Calculated properties

## Cu (Fm-3m, No. 225), gallium as a solute on the (111) face, unreconstructed stepped (557) surface with 12.4 Å wide terraces and close-packed A-type steps ({100}-type microfacets), one Ga every 7.6 Å along the step direction
PBEsol results
remark: the same calculation in r2SCAN+rVV10 missed its lab check; sensitive to the k-mesh; the binding is too near zero to tell its sign
step binding energy (most stable step site vs. most stable terrace site, positive if the step is favored): 0.04 eV
step energy change Δβ per unit length (Ga moved from terrace to step): -5 meV/Å
log₁₀(θ_step/θ_terrace) for the most favorable step and terrace sites in the dilute Boltzmann limit at 25 °C: 0.7
log₁₀(θ_step/θ_terrace) for the most favorable step and terrace sites in the dilute Boltzmann limit at 200 °C: 0.4
log₁₀(θ_step/θ_terrace) for the most favorable step and terrace sites in the dilute Boltzmann limit at 400 °C: 0.3